Simulation summary

Compound & Symmetry & System & Theory & Calculated band gap [eV] \\
\hline
trigonal Cs$_2$BiF$_6$ & P-3m1 & (10-10) facet, thickness t = 16.8 Å & PBEsol & 0.0 \\